DFT results

[DFT (r2SCAN)] Mg3(PO4)2-III: Bader volume averaged over Mg sites = 4.9 Å3, Bader volume averaged over P sites = 2.7 Å3, Bader volume averaged over O sites = 15.1 Å3
[DFT (r2SCAN)] VNi [Pmma]: Bader volume averaged over V sites = 10.2 Å3, Bader volume averaged over Ni sites = 13.4 Å3
[DFT (r2SCAN)] YZrMn4Ge4 [P4/mmm]: Bader volume averaged over Y sites = 15.7 Å3, Bader volume averaged over Zr sites = 16.4 Å3, Bader volume averaged over Mn sites = 13.5 Å3, Bader volume averaged over Ge sites = 21.5 Å3
[r2SCAN+rVV10] Nb2MoSe6 [C2/m]: Bader volume averaged over Nb sites = 13.0 Å3, Bader volume averaged over Mo sites = 14.7 Å3, Bader volume averaged over Se sites = 26.3 Å3